Computed values

PBEsol gives Mg3Zn5S3O2SeTe2 (Pmm2) (remark: doubtful: the cell and its end members may not have kept one structure) an energy of mixing from Zn8S3O2SeTe2 and Mg8S3O2SeTe2 in the Pmm2 structure of -27.38 meV/atom.

r2SCAN predicts that Mg6Zn2S3O2SeTe2 (Pmm2) (remark: doubtful: the cell and its end members may not have kept one structure) has an energy of mixing from Zn8S3O2SeTe2 and Mg8S3O2SeTe2 in the Pmm2 structure of 51.90 meV/atom.